Ca2Pt4Zn3 [Cmce] | r2SCAN meta-GGA | σ_abs/V for a small spherical nanoparticle in water at λ = 400–700 nm: 19 μm²/μm³ | σ_abs/V for a small spherical nanoparticle in water at λ = 700–1350 nm: 5.2 μm²/μm³
Na3WH8 [I-42m] | r2SCAN meta-GGA | effective hole mass parallel to the ab plane: 10 m0 | mh* along c: 15 m0
SnGe2Se3 [P21/m] | r2SCAN+rVV10 | average volume per atom: 25 A^3/atom
La3Y2ScTe6 [C2/m] | r2SCAN+rVV10 | average net Bader charge per La atom: 1.43 e | average net Bader charge per Y atom: 1.66 e | average net Bader charge per Sc atom: 1.54 e | average net Bader charge per Te atom: -1.53 e